DFT results

Task: estimate the AM05 result for ordered Ba0.5Ca0.5NbO3 (Amm2).
Answer: calculated bandgap 0.00 eV

Q: What does DFT (PBE) give for HfFe6Si6 (P6/mmm) (remark: not the ground state)?
A: The magnetization M is 0.57 Bohr magnetons per atom.

Q: What does HSE06@PBE give for HgCd<sub>5</sub>S<sub>6</sub> (No. 156)?
A: The calculated E<sub>g</sub>^dir is 1.621 eV.

Q: What does PET-OMAD-S (machine-learned potential) give for Au<sub>5</sub>Rb (No. 191) (+1.8% [1-100]/[11-20] shear strain)?
A: The E(ε) − E(0) is 0.641 meV/atom and the shear stress is 0.531 GPa.